Y3Si5 on Si(110), with segregated N was studied in r2SCAN, where its γ_int equals 0.45 J/m².
Within r2SCAN, ZrAl3 on GaAs(001) is found to have a γ_int of 0.85 J/m².
the PtSn/4H-SiC(0001) interface was studied in r2SCAN, where its γ_int equals 1.34 J/m².
Within r2SCAN, the VNi2Ga/3C-SiC(001) interface is found to have a γ_int of 1.80 J/m².
the ZrH/SiGe(110) interface was studied in r2SCAN, where its γ_int equals 0.20 J/m².
the HfSi/ZnS(001) interface was studied in r2SCAN, where its γ_int equals -0.22 J/m².
the Gd3Si5/N-terminated diamond(111) interface was studied in r2SCAN, where its γ_int equals 2.91 J/m².
V3Pt on GaAs(001) was studied in r2SCAN, where its γ_int equals 0.83 J/m².